At the MN12-SX level, neutral Al_Ga (site 1 of 2) in trigonal GaAl₂P₃ (space group #156) (48-atom cell) shows a calculated largest energy gap near the Fermi level of 2.288 eV and a calculated E_gap (HOMO-LUMO) of 2.288 eV.

At the r²SCAN+rVV10 level, Cu_Pb in tetragonal PbO (space group #87) (1 in 12) shows a calculated largest energy gap near the Fermi level of 0.886 eV and a calculated E_gap (HOMO-LUMO) of 0.836 eV. Experimentally, undoped PbO (phase not stated) has a band gap of 2.8 eV.

At the SCAN+rVV10 level, neutral V_Bi in monoclinic Ca₂AgBiSe₄ (space group #10) (32-atom cell) (remark: doubtful: the moment doesn't fit the electron count, so bands are partly filled on this k-mesh) shows a calculated largest energy gap near the Fermi level of 1.182 eV and a calculated E_gap (HOMO-LUMO) of 0.000 eV.

At the N12-SX level, hexagonal Na₂NbVS₄ (space group #187) (remark: doubtful: a missing or small moment may come from starting with too little spin, or none) shows a calculated largest energy gap near the Fermi level of 0.267 eV and a calculated E_gap (HOMO-LUMO) of 0.267 eV.